HSE06 ΔSCF on r²SCAN geometries predicts that N on As's site next to a vacancy of As in zinc-blende GaAs (F-43m) (charge +1, atom: As with 4 Ga at 2.45 to 2.51 Å, 3.9 Å from the defect) (remark: such values missed their lab check; one k-point can split like atoms by about 0.3 eV) has an As 3d core-level shift relative to the perfect crystal of 0.41 eV.
PBEsol ΔSCF on r²SCAN geometries gives a V_B center in zinc-blende boron arsenide (charge -3, atom: As with 3 B at 2.07 to 2.08 Å, 2.0 Å from the defect) (remark: such values missed their lab check) an As 3d core-level shift relative to the perfect crystal of -2.42 eV.
PBEsol ΔSCF on r²SCAN geometries gives the H_i–H_i complex in CuAu-I ordered In0.5Ga0.5As (In and Ga in alternate (001) planes (the real alloy is mostly random), charge 0, atom: As with 2 Ga at 2.46 to 2.51 Å and 2 In at 2.65 Å, 2.6 Å from the defect) (remark: such values missed their lab check; one k-point can split like atoms by about 0.3 eV) an As 3d core-level shift relative to the perfect crystal of -0.03 eV.
PBEsol ΔSCF on HSE06 geometries predicts that an As atom (bonded to 1 Al at 2.43 Å, 1 Ga at 2.43 Å and 1 In at 2.61 Å; 1.0 Å into the In0.5Ga0.5As from the interface) in a stack of Al2O3 on As-terminated In0.5Ga0.5As(001) (remark: atoms' shifts narrowly missed their lab check; one small model of the interface; the alloy is an ordered stand-in) has an As 3d binding energy shift relative to the average inside the In0.5Ga0.5As layer of -0.67 eV, an As 3d XPS shift (initial-state part, referenced to the average peak position inside the In0.5Ga0.5As) of -0.79 eV and a screening contribution to the As 3d binding energy shift relative to the average in the In0.5Ga0.5As interior of 0.12 eV.